{"compound": "Bi2ScSbTe6", "space_group": "Pm", "method": "r²SCAN+rVV10", "direction-averaged hole mass mh (harmonic mean) [m0]": 0.220}
{"compound": "BeLi2F4", "space_group": "I-42m", "method": "TASK", "direction-averaged hole mass mh (harmonic mean) [m0]": 2.307}
{"compound": "SnCa3F2", "space_group": "Cmcm, orthorhombic", "method": "r²SCAN", "remark": "doubtful", "direction-averaged hole mass mh (harmonic mean) [m0]": 0.556}
{"compound": "GaCsSe3", "space_group": "Cc, monoclinic", "system": "+4.5% [100]/[010] shear strain", "method": "r²SCAN", "direction-averaged hole mass mh (harmonic mean) [m0]": 1.530, "E_strained − E_unstrained [meV/atom]": 1.794, "shear stress [GPa]": 0.372}
{"compound": "CaSrO4", "space_group": "C2/m, monoclinic", "method": "TASK", "remark": "doubtful", "direction-averaged hole mass mh (harmonic mean) [m0]": 1.543}
{"compound": "Al3PO7", "space_group": "R3m, rhombohedral", "method": "TASK", "direction-averaged hole mass mh (harmonic mean) [m0]": 3.485}
{"compound": "Bi2Ba5OS", "space_group": "P4/mmm, tetragonal", "method": "GGA-PBEsol", "direction-averaged hole mass mh (harmonic mean) [m0]": 0.164, "G_Hill [GPa]": 21.16, "Young's modulus E in the Hill approximation [GPa]": 53.28, "C11 [GPa]": 70.01, "C12 [GPa]": 19.39}
{"compound": "Zn3MgHg2S6", "space_group": "Pm, monoclinic", "method": "GLLB-SC", "direction-averaged hole mass mh (harmonic mean) [m0]": 0.480}